Calculated properties

compound  space group  theory  enthalpy of mixing ΔH_mix from the Fmm2 end members Cu2ZnSnSe2Te2 and Cu2ZnSnS2Te2 [meV/atom]
ordered Cu2ZnSnSe1.5S0.5Te2  Cm  PBEsol  -0.052
Cu2ZnSnSeSTe2  Cm  PET-MAD-S 1.6 (machine-learned potential)  -1.513